| compound | symmetry | functional | elastic stiffness c33 [GPa] | elastic stiffness c44 [GPa] | Poisson's ratio νH in the Hill approximation | longitudinal wave velocity of the polycrystalline aggregate [km s⁻¹] | polycrystalline transverse sound velocity [km s⁻¹] | θD from the mean sound velocity [K] | experiment |
|---|---|---|---|---|---|---|---|---|---|
| AgGaS2 | P3m1 | hybrid DFT (HSE06) | 175.6 | 17.17 | 0.404 | 4.353 | 1.744 | 220.6 | AgGaS2 (I-42d): Poisson's ratio = 0.37, Debye temperature = 255 K (T -> 0 K) |